DFT results

Formula & Symmetry & Functional & Remark & Result & observed \\
\hline
In2Ti3Hf3 & Pmmm & r2SCAN meta-GGA & - & magnetisation 0.053 T; spin polarisation at Fermi level -2 % & - \\
C16H10O6 & P21/c & r2SCAN+rVV10 shifted to the HSE06 gap & - & refractive index at 589 nm (at 25° from a) 1.58; refractive index at 589 nm (along b) 1.94; refractive index at 589 nm (at 46° from c) 1.96 & - \\
PbAg3Br2F6 & C2/m & r2SCAN meta-GGA & - & states at the Fermi level per eV per atom of its element (Ag 4d) 0.69; states at the Fermi level per eV per atom of its element (Pb 6s) 0.008; states at the Fermi level per eV per atom of its element (Pb 6p) 0.011; states at the Fermi level per eV per atom of its element (Br 4p) 0.88; states at the Fermi level per eV per atom of its element (F 2p) 0.070 & - \\
ZrRb2SeS2 & Cmcm & r2SCAN+rVV10 & - & electron mass (along c) 0.32 m_e; electron mass (along a) 2.6 m_e; electron mass (along b) 6.5 m_e & - \\
Ta2Zr4Ge3C3 & C2/c & r2SCAN meta-GGA & - & energy of formation -0.81 eV/atom & - \\
AuYTe2 & Ima2 & r2SCAN + SOC & - & valence spin splitting 81 meV; conduction spin splitting 130 meV; conduction spin splitting coefficient α 3.1 eV Å & - \\
Pt2NdGe2 & P4/nmm & r2SCAN meta-GGA & - & energy of formation -1.00 eV/atom & - \\
V3O8H & P21/m & r2SCAN + SOC & - & valence spin splitting 0.00 meV; valence spin splitting coefficient α 0.00 eV Å; conduction spin splitting 0.00 meV; conduction spin splitting coefficient α 0.00 eV Å & - \\
CsSnBO3 & P213 & r2SCAN meta-GGA & - & elastic constant (C11) 36.6 GPa; elastic constant (C12) 17.3 GPa; elastic constant (C44) 5.2 GPa & - \\
Ni5MgB2 & Immm & r2SCAN meta-GGA & - & field gradient Vzz (Mg) 1.44 ×10²¹ V/m²; field gradient's asymmetry (Mg) 0.38; quadrupole coupling size (Mg) 6.94 MHz; highest NQR line (Mg) 2.03 MHz; field gradient Vzz (B) 0.50 ×10²¹ V/m²; field gradient's asymmetry (B) 0.77 & - \\
Cr2Se9 & C2/c & r2SCAN+rVV10 & - & mean Bader basin volume (Cr) 10.2 Å³; mean Bader basin volume (Se) 28.3 Å³ & - \\
MgAs2Se4 & C2/m & r2SCAN meta-GGA & - & mean electron mass 0.19 m_e & - \\
Sm-type terbium metal & - & r2SCAN meta-GGA & 4f moments left out & log moment slope with log volume 1.26; hydrostatic bulk modulus 39.1 GPa & Tb (α, P63/mmc): bulk modulus 38.7 GPa (298 K) \\
Y2CoZn & P4/mmm & r2SCAN meta-GGA & - & interband ε2 (0.5 eV) 43; interband ε2 (0.75 eV) 44; interband ε2 (1 eV) 24; interband ε2 (1.25 eV) 19; interband ε2 (1.5 eV) 13; interband ε2 (2 eV) 13 & - \\
C14H19NO5 & P1 & r2SCAN+rVV10 & - & elastic constant (C45) -3.8 GPa; elastic constant (C46) -2.1 GPa; elastic constant (C56) 2.4 GPa & - \\
In6AgLa & Cmmm & r2SCAN meta-GGA & - & width of hyperbolic range 0.00 eV; mean interband ε2 from 800 to 2500 nm 73 & - \\